At the DFT-HSE06 level, S on N's site next to Si on Al's site in wurtzite AlN in P63mc (charge +1, spin 1/2, about Cs symmetry, nucleus: N with 1 Si at 1.77 Å and 3 Al at 1.91 to 1.94 Å, 1.77 Å from the atom with the most spin, mean of 2 alike) shows a ¹⁴N principal hyperfine coupling constant (smallest in magnitude) of 32.7 MHz, a ¹⁴N A-tensor eigenvalue of intermediate magnitude of 33.0 MHz, a ¹⁴N hyperfine A-tensor eigenvalue with the largest absolute value of 42.6 MHz and a core contribution to A_iso(¹⁴N) of -2.42 MHz.
According to DFT-HSE06, Cd on Ga's site next to Zn on Ga's site in wurtzite GaN in P63mc (charge 0, spin 1, about C1 symmetry, nucleus: N with 2 Ga at 1.91 to 1.93 Å, 1 Zn at 2.02 Å and 1 Cd at 2.17 Å, with the most spin) has a ¹⁴N principal hyperfine coupling constant (smallest in magnitude) of -1.18 MHz, a ¹⁴N A-tensor eigenvalue of intermediate magnitude of -4.02 MHz, a ¹⁴N hyperfine A-tensor eigenvalue with the largest absolute value of 35.6 MHz and a core contribution to A_iso(¹⁴N) of -14.5 MHz.